Computed values

IGZO, O primary knock-on atom (PKA), layered, Ga/Zn-ordered structure, axes b < a < c, bonded to 2 Ga and 2 Zn, 182-atom cell at 0 K, kicked about 3° off [-100], 58° from pointing at a bonded neighbour, on a line that passes 0.5 Å from the Ga atom 3.9 Å ahead
functional: r²SCAN molecular dynamics
remark: may be off, as a trajectory didn't conserve energy well
highest kinetic energy reached by any atom except the primary knock-on atom after a recoil of 22.6 eV: 4.2 eV
highest kinetic energy reached by any atom except the primary knock-on atom after a recoil of 24.8 eV: 5.1 eV